Simulation summary

Crystal, System, Functional, Remark, Result
near-interface N vacancy in Si2N2O/Si(001), "layer: amorphous Si2N2O, distance from interface 1: 2.4 Å, bonded atoms: 3 Si", HISS, one site in one model; a metastable level in HSE06; the same calculation in HSE06 missed its lab check, "ε(0/-1) − E_VBM, Si 1.08 eV"
a Si vacancy with added 2 H near the interface of HfO2/SiO2 on Si(001), "3.0 Å into the Si from interface 1, the upper (001) face of Si against SiO2", HISS, one site in one model; the same calculation in HSE06 missed its lab check, "ε(+1/0) − E_VBM, Si 0.20 eV; ε(0/-1) − E_VBM, Si 1.12 eV"